DFT (r2SCAN) predicts that monoclinic Cu$_2$S$_3$Si (temperature: 300) has a lattice thermal conductivity in its best direction at 300 K by the Boltzmann equation in r2SCAN of 5.06 W/(m K), a mean lattice thermal conductivity with one isotope of each element at 300 K by the Boltzmann equation in r2SCAN of 4.46 W/(m K), a share of the heat-carrying phonons' scattering that is by four-phonon collisions at 300 K by the Boltzmann equation in r2SCAN of 12.6 %, a free path beyond which half of the heat is carried at 300 K by the Boltzmann equation in r2SCAN of 128.7 nm, a lattice thermal conductivity along a at 300 K by the Boltzmann equation in r2SCAN of 4.88 W/(m K) and a lattice thermal conductivity along b at 300 K by the Boltzmann equation in r2SCAN of 4.14 W/(m K). As measured, Cu2S3Si (Cc) has a thermal conductivity of 1.2 W/(m K) (low-temperature allotrope, polycrystal, 298 K).

DFT (r2SCAN) gives Zr3SnO8 in P-43m a lattice thermal conductivity in its best direction at 300 K by the Boltzmann equation in r2SCAN of 4.08 W/(m K).

DFT (r2SCAN) gives Ag2In2TeS3 in C2 a lattice thermal conductivity in its best direction at 300 K by the Boltzmann equation in r2SCAN of 0.93 W/(m K).

DFT (r2SCAN) predicts that tetragonal Cu2GaBS4 in I-4 has a lattice thermal conductivity in its best direction at 300 K by the Boltzmann equation in r2SCAN of 7.14 W/(m K).

DFT (r2SCAN) gives TlBS2 in R-3m a lattice thermal conductivity in its best direction at 300 K by the Boltzmann equation in r2SCAN of 1.10 W/(m K).

DFT (r2SCAN) gives kesterite Ag2ZnGeS4 in I-4 a lattice thermal conductivity in its best direction at 300 K by the Boltzmann equation in r2SCAN of 0.81 W/(m K), a mean lattice thermal conductivity with one isotope of each element at 300 K by the Boltzmann equation in r2SCAN of 0.76 W/(m K), a share of the heat-carrying phonons' scattering that is by four-phonon collisions at 300 K by the Boltzmann equation in r2SCAN of 31.7 %, a free path beyond which half of the heat is carried at 300 K by the Boltzmann equation in r2SCAN of 8.4 nm, a lattice thermal conductivity along a at 300 K by the Boltzmann equation in r2SCAN of 0.81 W/(m K) and a lattice thermal conductivity along b at 300 K by the Boltzmann equation in r2SCAN of 0.81 W/(m K).

r²SCAN+rVV10 gives Al4GeSb2Te in I-42m a lattice thermal conductivity in its best direction at 300 K by the Boltzmann equation in r2SCAN of 28.81 W/(m K).

r²SCAN+rVV10 predicts that orthorhombic ordered CdSe$_{0.75}$S$_{0.25}$ in No. 25 has a lattice thermal conductivity in its best direction at 300 K by the Boltzmann equation in r2SCAN of 5.99 W/(m K).

DFT (r2SCAN) gives triclinic AlLiMgMo$_3$O$_{12}$ in No. 2 a lattice thermal conductivity in its best direction at 300 K by the Boltzmann equation in r2SCAN of 1.89 W/(m K).

r²SCAN+rVV10 predicts that zinc-blende GaP in F-43m has a lattice thermal conductivity in its best direction at 300 K by the Boltzmann equation in r2SCAN of 106.37 W/(m K).

r²SCAN+rVV10 gives tetragonal ordered CdSe$_{0.5}$S$_{0.5}$ in No. 122 (temperature: 300) a lattice thermal conductivity in its best direction at 300 K by the Boltzmann equation in r2SCAN of 5.95 W/(m K), a mean lattice thermal conductivity with one isotope of each element at 300 K by the Boltzmann equation in r2SCAN of 6.01 W/(m K), a share of the heat-carrying phonons' scattering that is by four-phonon collisions at 300 K by the Boltzmann equation in r2SCAN of 39.5 %, a free path beyond which half of the heat is carried at 300 K by the Boltzmann equation in r2SCAN of 158.1 nm, a lattice thermal conductivity along a at 300 K by the Boltzmann equation in r2SCAN of 5.90 W/(m K) and a lattice thermal conductivity along b at 300 K by the Boltzmann equation in r2SCAN of 5.90 W/(m K).

DFT (r2SCAN) predicts that orthorhombic Cd$_2$MgSSe$_2$ in No. 36 has a lattice thermal conductivity in its best direction at 300 K by the Boltzmann equation in r2SCAN of 4.89 W/(m K).

r²SCAN+rVV10 predicts that rhombohedral ISb$_2$Te in No. 166 has a lattice thermal conductivity in its best direction at 300 K by the Boltzmann equation in r2SCAN of 3.38 W/(m K) and a rise in the lattice thermal conductivity in r2SCAN with dispersion forces at 300 K with one isotope of each element of 0.88 %.

DFT (r2SCAN) gives orthorhombic Al$_2$InN$_3$ in No. 36 a lattice thermal conductivity in its best direction at 300 K by the Boltzmann equation in r2SCAN of 65.11 W/(m K) and a rise in the lattice thermal conductivity in r2SCAN at 300 K with one isotope of each element of 0.31 %.

r²SCAN+rVV10 gives tetragonal SSc$_2$Si in No. 141 (temperature: 300, grain: 20) (remark: without scattering by electrons; metallic, and in good metals electrons carry most of the heat; the lattice part leaves out scattering by electrons, so may be too high) a lattice thermal conductivity in its best direction at 300 K by the Boltzmann equation in r2SCAN of 33.50 W/(m K), a mean lattice thermal conductivity with one isotope of each element at 300 K by the Boltzmann equation in r2SCAN of 30.19 W/(m K), a lattice thermal conductivity along a at 300 K by the Boltzmann equation in r2SCAN of 33.50 W/(m K), a lattice thermal conductivity along b at 300 K by the Boltzmann equation in r2SCAN of 33.50 W/(m K) and a lattice thermal conductivity along c at 300 K by the Boltzmann equation in r2SCAN of 22.91 W/(m K).

DFT (r2SCAN) predicts that tialite (Al$_2$O$_5$Ti) has a lattice thermal conductivity in its best direction at 300 K by the Boltzmann equation in r2SCAN of 13.25 W/(m K).